Simulation summary

According to PBEsol, a Hf dopant on a La site (Hf_La) (site 1 of 2) in In12La3Mg (space group #123) (1 out of 6) (remark: doubtful) has a ΔE_sub of 1.86 eV. According to optB88-vdW, Ti substituting for In in In6GaN7 (space group R-3) (1 in 12) (remark: doubtful: it includes the strain energy of another functional's geometry) has a ΔE_sub of -3.11 eV.